Calculated properties

With DFT (r2SCAN), we obtain for Sr2Pt6SiSb in C2/m a bulk modulus of 105 GPa.
With r²SCAN+rVV10, we obtain for RbBr6Cl in P1 a quadrupole coupling size (Cl) of 34.7 MHz and a highest NQR line (Cl) of 19.7 MHz.
Calculations on RhInGa in Pnma with DFT (r2SCAN) yield a states at the Fermi level per eV per atom of its element (Rh 4d) of 0.33, a states at the Fermi level per eV per atom of its element (In 5s) of 0.058, a states at the Fermi level per eV per atom of its element (In 5p) of 0.22, a states at the Fermi level per eV per atom of its element (Ga 4s) of 0.033 and a states at the Fermi level per eV per atom of its element (Ga 4p) of 0.21.
Calculations on Y4CNS2 in P-3m1 with DFT (r2SCAN) yield an interband ε2 (0.5 eV) of 6.8, an interband ε2 (0.75 eV) of 5.1, an interband ε2 (1 eV) of 0.06, an interband ε2 (1.25 eV) of 0.42, an interband ε2 (1.5 eV) of 2.2 and an interband ε2 (2 eV) of 4.5.
With DFT (r2SCAN), we obtain for BaCa2MgAg4 in R-3m a shear modulus of 7.2 GPa, a Young's modulus of 19.9 GPa, a Poisson ratio of 0.38, a density of 5.12 g/cm³, a hydrostatic bulk modulus of 26.3 GPa and a universal anisotropy index of 2.7.
With DFT (r2SCAN), we obtain for V2RuSi in Ama2 a states at the Fermi level per eV per atom of its element (V 3d) of 0.74, a states at the Fermi level per eV per atom of its element (Ru 4d) of 0.43 and a states at the Fermi level per eV per atom of its element (Si 3p) of 0.11.
Calculations on VRhPt2 in P4/mmm with DFT (r2SCAN) yield a colour CIELAB (L*) of 85, a colour CIELAB (a*) of 0.00, a colour CIELAB (b*) of -2 and a colour CIELAB (C*) of 2.
Calculations on Sc3Ni8Bi in P3m1 with DFT (r2SCAN) yield an electrons per atom (filled shells, Bi 6p) of 3.7 and a band centre from the Fermi level (filled shells, Bi 6p) of -4.50 eV.
Calculations on NiRh6Pt in P4/mmm with DFT (r2SCAN) yield a states at Fermi level with spin-orbit coupling of 1.13 per eV per atom and a cohesive energy with spin-orbit coupling of 5.15 eV/atom.
Calculations on Y4SnTe3 in Cmmm with r²SCAN+rVV10 yield a states at the Fermi level per eV per atom of its element (Y 4d) of 0.59, a states at the Fermi level per eV per atom of its element (Sn 5s) of 0.004, a states at the Fermi level per eV per atom of its element (Sn 5p) of 0.11, a states at the Fermi level per eV per atom of its element (Te 5s) of 0.004 and a states at the Fermi level per eV per atom of its element (Te 5p) of 0.068.
With r²SCAN+rVV10, we obtain for Ba2Bi2Se5 in Ima2 a nearest neighbours (Bi–Se) of 2.66 Å and a nearest neighbours (Ba–Se) of 3.21 Å.
Calculations on Ta2VW3 in P4/mmm with DFT (r2SCAN) yield an interband ε2 (0.5 eV) of 29, an interband ε2 (0.75 eV) of 22, an interband ε2 (1 eV) of 22, an interband ε2 (1.25 eV) of 22, an interband ε2 (1.5 eV) of 23 and an interband ε2 (2 eV) of 18.